Simulation summary

r2SCAN meta-GGA run on ScAlCO (R3̄m) finished: bulk modulus = 185 GPa
r2SCAN+U run on GaCrO₃ (R3̄) finished: bulk modulus = 234 GPa
r2SCAN+rVV10 run on AgMg₂InTe₄ (I4̄2m) finished: bulk modulus = 41 GPa
r2SCAN meta-GGA run on K₃Pt₄Cd₄ (I4̄3m) finished: bulk modulus = 59 GPa
r2SCAN+rVV10 run on AgHg2InSe4 (I-42m) finished: bulk modulus = 51 GPa
r2SCAN meta-GGA run on KLiTe (P4/nmm) finished: bulk modulus = 21 GPa
r2SCAN meta-GGA run on CsTaSBr₄ (C2) finished: bulk modulus = 9 GPa
r2SCAN meta-GGA run on Ag₃PTe₂S₂ (Pmn2₁) finished: bulk modulus = 43 GPa